Calculated properties

formula; case; functional; remark; result
Me-amd* + N₂H₄* → HMe-amd* + NH₂NH* on the Ru(101̄1) surface; HMe-amd: N,N'-dimethylacetamidine, Me-amd: N,N'-dimethylacetamidinate; harmonic transition-state theory on optB88-vdW//rev-vdW-DF2; the same calculation in rev-vdW-DF2 missed its lab check on barriers; "log10 of the forward rate coefficient in s⁻¹ per surface site at 200 °C, for unit coverages of the reactants 6.3; log10 of the forward rate coefficient in s⁻¹ per surface site at 300 °C, for unit coverages of the reactants 7.3; log10 of the forward rate coefficient in s⁻¹ per surface site at 400 °C, for unit coverages of the reactants 8.0; log10 of the backward rate constant in site⁻¹ s⁻¹ at 300 °C and unit coverages 4.8"
the reaction CH3NHCH* → CH3NHC* + H* on Ir(111); -; harmonic transition-state theory on RPBE//rev-vdW-DF2; -; "lg(k_fwd/s⁻¹) at 200 °C 6.1; lg(k_fwd/s⁻¹) at 300 °C 7.4; lg(k_fwd/s⁻¹) at 400 °C 8.3; log10 of the backward rate constant in site⁻¹ s⁻¹ at 300 °C and unit coverages 0.7"
splitting of MoO(CH₂CHCH₂)* into co-products MoO* and CH₂CHCH₂* on the (321) face of molybdenum; -; harmonic transition-state theory on rev-vdW-DF2; this method missed its lab check on barriers; "lg(k_fwd/s⁻¹) at 200 °C 8.3; lg(k_fwd/s⁻¹) at 300 °C 9.2; lg(k_fwd/s⁻¹) at 400 °C 9.7; log10 of the backward rate constant in site⁻¹ s⁻¹ at 300 °C and unit coverages 5.8"
the reaction CF3CO* → CF2CO* + F* on Rh(211); -; harmonic transition-state theory on RPBE//rev-vdW-DF2; -; "lg(k_fwd/s⁻¹) at 200 °C -1.0; lg(k_fwd/s⁻¹) at 300 °C 1.3; lg(k_fwd/s⁻¹) at 400 °C 3.0; log10 of the backward rate constant in site⁻¹ s⁻¹ at 300 °C and unit coverages -1.4"
reaction AlCpCl* → AlCl* + (Cp)* on Al-terminated Al3Ti(110); -; harmonic transition-state theory on RPBE//rev-vdW-DF2; -; "lg(k_fwd/s⁻¹) at 200 °C 6.8; lg(k_fwd/s⁻¹) at 300 °C 7.9; lg(k_fwd/s⁻¹) at 400 °C 8.6; log10 of the backward rate constant in site⁻¹ s⁻¹ at 300 °C and unit coverages 9.3"
reaction Ti(N(CH3)2)3(NH2)(Cp)* + H* → Ti(N(CH3)2)2(NH2)(Cp)* + HN(CH3)2* on N/Ti-terminated TiN(100); -; harmonic transition-state theory on r²SCAN+rVV10//rev-vdW-DF2; "the same calculation in rev-vdW-DF2 missed its lab check on barriers; the saddle is only one stage's, and another may be higher; DFT didn't follow the whole path"; "log10 of the forward rate coefficient in s⁻¹ per surface site at 200 °C, for unit coverages of the reactants 1.2; log10 of the forward rate coefficient in s⁻¹ per surface site at 300 °C, for unit coverages of the reactants 3.3; log10 of the forward rate coefficient in s⁻¹ per surface site at 400 °C, for unit coverages of the reactants 4.8; log10 of the backward rate constant in site⁻¹ s⁻¹ at 300 °C and unit coverages -12.1"
C₂H₄* → CH₂CH* + H* on C49 TiSi₂(021) (Si-terminated, a < c < b setting); -; harmonic transition-state theory on rev-vdW-DF2; this method missed its lab check on barriers; "lg(k_fwd/s⁻¹) at 200 °C 5.7; lg(k_fwd/s⁻¹) at 300 °C 6.9; lg(k_fwd/s⁻¹) at 400 °C 7.8; log10 of the backward rate constant in site⁻¹ s⁻¹ at 300 °C and unit coverages 5.6; log10 of the reaction probability per gas-surface collision at 300 °C -0.3"
reaction Co(iPr-dad)* → Co* + iPr-dad* on Al/Co-terminated CoAl(110); iPr-dad: 1,4-diisopropyl-1,4-diazabutadiene; harmonic transition-state theory on RPBE//rev-vdW-DF2; "the program warned about an electronic state; DFT didn't follow the whole path"; "lg(k_fwd/s⁻¹) at 200 °C 3.9; lg(k_fwd/s⁻¹) at 300 °C 5.6; lg(k_fwd/s⁻¹) at 400 °C 6.7"
COOH* → CO* + OH* on Co/Si-terminated CoSi(100); -; harmonic transition-state theory on RPBE//rev-vdW-DF2; the saddle is mainly another motion than the bond's breaking; "lg(k_fwd/s⁻¹) at 200 °C 8.0; lg(k_fwd/s⁻¹) at 300 °C 9.0; lg(k_fwd/s⁻¹) at 400 °C 9.7; log10 of the backward rate constant in site⁻¹ s⁻¹ at 300 °C and unit coverages -3.6"
the reaction C2H2* → CHC* + H* on Si/Ti-terminated Ti5Si3(0001); -; harmonic transition-state theory on rev-vdW-DF2; "this method missed its lab check on barriers; the program warned about an electronic state; the barrier may be too low, as DFT didn't follow the whole path"; "lg(k_fwd/s⁻¹) at 200 °C 3.1; lg(k_fwd/s⁻¹) at 300 °C 4.8; lg(k_fwd/s⁻¹) at 400 °C 6.1; log10 of the backward rate constant in site⁻¹ s⁻¹ at 300 °C and unit coverages -1.2; log10 of the reaction probability per gas-surface collision at 300 °C 0.0"
dissociation of adsorbed Co(CO)₃(NO) into adsorbed Co(CO)₂(NO) and CO on the Si-terminated CoSi₂(111) surface precovered with 16.1 silicon atoms per nm²; 1.12 nm² cell; harmonic transition-state theory on r²SCAN+rVV10//rev-vdW-DF2; the same calculation in rev-vdW-DF2 missed its lab check on clean surfaces' barriers; "lg(k_fwd/s⁻¹) at 200 °C 0.2; lg(k_fwd/s⁻¹) at 300 °C 2.5; lg(k_fwd/s⁻¹) at 400 °C 4.1; log10 of the backward rate constant in site⁻¹ s⁻¹ at 300 °C and unit coverages 7.0; log10 of the reaction probability per gas-surface collision at 300 °C -6.7"
*SiCl₄ → *SiCl₃ + *Cl on Mo₃Si(110) (Si-terminated); -; harmonic transition-state theory on rev-vdW-DF2; "this method missed its lab check on barriers; DFT didn't follow the whole path"; "lg(k_fwd/s⁻¹) at 200 °C 9.4; lg(k_fwd/s⁻¹) at 300 °C 9.9; lg(k_fwd/s⁻¹) at 400 °C 10.2; log10 of the backward rate constant in site⁻¹ s⁻¹ at 300 °C and unit coverages -0.5; log10 of the reaction probability per gas-surface collision at 300 °C -2.4"
the reaction Al(C2H5)3* → Al(C2H5)2* + C2H5* on Al/Sc-terminated Al3Sc(111); -; harmonic transition-state theory on optB88-vdW//rev-vdW-DF2; the same calculation in rev-vdW-DF2 missed its lab check on barriers; "lg(k_fwd/s⁻¹) at 200 °C 9.7; lg(k_fwd/s⁻¹) at 300 °C 10.1; lg(k_fwd/s⁻¹) at 400 °C 10.4; log10 of the backward rate constant in site⁻¹ s⁻¹ at 300 °C and unit coverages 8.2; log10 of the reaction probability per gas-surface collision at 300 °C 0.0"
decomposition of adsorbed MoOI₃ to adsorbed MoOI₂ and adsorbed I on the silicon-terminated (101̄1) face of hexagonal MoSi₂; -; harmonic transition-state theory on r²SCAN+rVV10//rev-vdW-DF2; "the same calculation in rev-vdW-DF2 missed its lab check on barriers; the surface itself rearranges"; "lg(k_fwd/s⁻¹) at 200 °C 12.1; lg(k_fwd/s⁻¹) at 300 °C 12.1; lg(k_fwd/s⁻¹) at 400 °C 12.2; log10 of the backward rate constant in site⁻¹ s⁻¹ at 300 °C and unit coverages 4.3"
transformation of the adsorbed CCHCHCHCH ring into CHCHCHCHC* at the Si-terminated PtSi(011) surface (axes chosen so that b < a < c); -; harmonic transition-state theory on RPBE//rev-vdW-DF2; -; "lg(k_fwd/s⁻¹) at 200 °C -8.5; lg(k_fwd/s⁻¹) at 300 °C -4.6; lg(k_fwd/s⁻¹) at 400 °C -1.9"
surface reaction CH₃N(CH₂)CH₂C(CH₂)O_ads → CH₂N(CH₂)CH₂C(CH₂)O_ads + H_ads on single-crystal Cu(111); -; harmonic transition-state theory on r²SCAN+rVV10//rev-vdW-DF2; the same calculation in rev-vdW-DF2 missed its lab check on barriers; "lg(k_fwd/s⁻¹) at 200 °C 4.2; lg(k_fwd/s⁻¹) at 300 °C 5.9; lg(k_fwd/s⁻¹) at 400 °C 7.1; log10 of the backward rate constant in site⁻¹ s⁻¹ at 300 °C and unit coverages 10.7"
elementary step CCN* → C2* + N* on the Ru/Si-terminated (110) surface of RuSi in the CsCl structure type; -; harmonic transition-state theory on r²SCAN+rVV10//rev-vdW-DF2; "the same calculation in rev-vdW-DF2 missed its lab check on barriers; a much lower path may exist"; "lg(k_fwd/s⁻¹) at 200 °C -11.4; lg(k_fwd/s⁻¹) at 300 °C -7.4; lg(k_fwd/s⁻¹) at 400 °C -4.6; log10 of the backward rate constant in site⁻¹ s⁻¹ at 300 °C and unit coverages -2.1"
the reaction Ru(CO)2* → Ru(CO)* + CO* on Al-terminated RuAl(100); -; harmonic transition-state theory on r²SCAN+rVV10//rev-vdW-DF2; the same calculation in rev-vdW-DF2 missed its lab check on barriers; "lg(k_fwd/s⁻¹) at 200 °C -11.1; lg(k_fwd/s⁻¹) at 300 °C -7.0; lg(k_fwd/s⁻¹) at 400 °C -4.2; log10 of the backward rate constant in site⁻¹ s⁻¹ at 300 °C and unit coverages 6.8"
reaction CNH* → NH* + C* on Ni/Si-terminated NiSi(010) (axes b < a < c); -; harmonic transition-state theory on optB88-vdW//rev-vdW-DF2; the same calculation in rev-vdW-DF2 missed its lab check on barriers; "lg(k_fwd/s⁻¹) at 200 °C 1.7; lg(k_fwd/s⁻¹) at 300 °C 3.7; lg(k_fwd/s⁻¹) at 400 °C 5.1; log10 of the backward rate constant in site⁻¹ s⁻¹ at 300 °C and unit coverages -3.4"